DFT results

## low-cristobalite SiO2(101) with 4.9 single silanol groups per square nanometre, reaction O-SiPh(OMe)2* + H2O → O-SiPh(OH)(OMe)* + MeOH (co-reactant's ligand exchange; following O-H* + SiPh(OMe)3 → O-SiPh(OMe)2* + MeOH; the grafted Si is bonded to one O of the surface), 1.63 nm² cell
transition-state theory on HSE06-D3(BJ)//r2SCAN+rVV10 results
remark: r2SCAN+rVV10 missed its lab check on barriers; a higher saddle may lie on the way
log10 of the rate of crossing the barrier in s⁻¹ (from the gas at 1 Torr, per free site, 100 °C): -7.4
log10 of the rate of crossing the barrier in s⁻¹ (from the gas at 1 Torr, per free site, 200 °C): -5.8
log10 of the rate of crossing the barrier in s⁻¹ (from the gas at 1 Torr, per free site, 300 °C): -4.7
log10 of the rate of crossing the barrier in s⁻¹ (from the gas at 1 Torr, per free site, 400 °C): -3.9
log10 of the rate constant of crossing the barrier in s⁻¹ (from the adsorbed state, 100 °C): -6.5
log10 of the rate constant of crossing the barrier in s⁻¹ (from the adsorbed state, 200 °C): -2.8

## (2×1) Si(100) with one hydrogen atom chemisorbed on each atom of the surface dimers, etch step (*Si)2(*SiH)SiBr + H2O(g) → (*Si)2SiBr(OH) + *SiH2 (H2O breaking the Si-Si dimer bond), 1.18 nm² cell
transition-state theory on rev-vdW-DF2//r2SCAN+rVV10 results
remark: r2SCAN+rVV10 missed its lab check on barriers
log10 of the rate of crossing the barrier in s⁻¹ (from the gas at 1 Torr, per free site, 25 °C): -16.7
log10 of the rate of crossing the barrier in s⁻¹ (from the gas at 1 Torr, per free site, 250 °C): -8.6
log10 of the rate of crossing the barrier in s⁻¹ (from the gas at 1 Torr, per free site, 600 °C): -4.2
log10 of the rate constant of crossing the barrier in s⁻¹ (from the adsorbed state, 25 °C): -11.0
log10 of the rate constant of crossing the barrier in s⁻¹ (from the adsorbed state, 250 °C): -1.5

## chlorine-terminated Si(001)-2×1 surface, reaction GeH4(g) + Cl* → GeH3* + HCl(g) (exchange with a surface group; the two bonds swap partners) at a surface Ge atom next to Ge, 2.36 nm² cell
transition-state theory on HSE06-D3(BJ)//r2SCAN+rVV10 results
remark: not checked against measurements
log10 of the rate of crossing the barrier in s⁻¹ (from the gas at 1 Torr, per free site, 400 °C): -6.9
log10 of the rate of crossing the barrier in s⁻¹ (from the gas at 1 Torr, per free site, 600 °C): -4.6
log10 of the rate of crossing the barrier in s⁻¹ (from the gas at 1 Torr, per free site, 800 °C): -3.1
log10 of the rate of crossing the barrier in s⁻¹ (from the gas at 1 Torr, per free site, 1000 °C): -2.0

## a-Si3N4 with coverages of 4.3 nm⁻² for F and 4.3 nm⁻² for NH, etch step (*N)2SiF2 + COF2(g) → (*N)SiF3 + *N(COF) (COF2 breaking the Si-N back bond; once the site has reacted with 1 HF), at the Si that starts bonded to F at 1.58, F at 1.58, N at 1.72 and N at 1.74 Å, whose 1.72 Å bond breaks, 1.16 nm² cell
transition-state theory on RPBE//r2SCAN+rVV10 results
remark: r2SCAN+rVV10 missed its lab check on barriers; its edge-sharing tetrahedra may be unusually reactive; one patch of a glass that a learned potential made; one site of one small amorphous model; the surface is metastable, as it has a lower form
log10 of the rate of crossing the barrier in s⁻¹ (from the gas at 1 Torr, per free site, 25 °C): -25.0
log10 of the rate of crossing the barrier in s⁻¹ (from the gas at 1 Torr, per free site, 250 °C): -14.3
log10 of the rate of crossing the barrier in s⁻¹ (from the gas at 1 Torr, per free site, 600 °C): -8.4